When Rh diffusion by exchange with a vacancy in NiAl (Pm-3m) (substitutional on the Al site, paired with V_Al) is calculated with RPBE on r²SCAN geometries (remark: the same calculation in r2SCAN missed its lab check; a lower, disordered structure isn't counted; an upper bound), the activation energy of diffusion at a fixed vacancy concentration is 1.66 eV.

We ran optB86b-vdW on r²SCAN geometries on Cu diffusion by exchange with a vacancy in RuAl (Pm-3m) (substitutional on the Ru site, paired with V_Ru) (remark: the same calculation in r2SCAN missed its lab check; an upper bound) and found that its activation energy of diffusion at a fixed vacancy concentration is 2.13 eV.